{"compound": "AgRhS2", "space_group": "#164", "method": "r2SCAN", "harmonic average of the effective mass of holes over crystal directions [m₀]": 0.384}
{"compound": "CdPb3S2Se2", "space_group": "#25", "method": "r2SCAN", "remark": "doubtful: the gap is so narrow that the bands may be inverted", "harmonic average of the effective mass of holes over crystal directions [m₀]": 0.118}